Calculated properties

An O atom (bonded to 1 In and 2 Ga; 2.97 Å from the defect) at an O vacancy (charge +2; the missing O was bonded to 2 Ga and 1 Zn; nearest metals Zn at 1.7 Å, Ga at 2.6 Å, Ga at 2.8 Å, Ga at 3.6 Å and Ga at 3.7 Å) in low-density non-crystalline InGaZnO4 (mass density 5.24 g/cm³) was studied in DFT (r2SCAN) (remark: such values missed their lab check; a learned potential made the glass; includes a lasting rearrangement of the glass), where its ¹⁷O quadrupolar coupling constant C_Q equals 5.93 MHz and its η (EFG) equals 0.32.
Bis(cyclopentadienyl)cobalt adsorbed on a full inhibitor layer of bis(dimethylamino)dimethylsilane (bound by SiMe2(NMe2)2 + H* → SiC4H12N* + C2H7N; 2.1 per nm²) on a-SiO2 slab with 4.1 surface OH per nm² (1.45 nm² cell, gas at 10 Pa) was studied in transition-state theory on optB88-vdW//r2SCAN+rVV10 (remark: not checked against measurements; one patch of a glass that a learned potential made; the slab has a lower form; with estimated vibrations), where its log10 θeq of the intact molecule at 250 °C, neglecting reactions equals -3.7.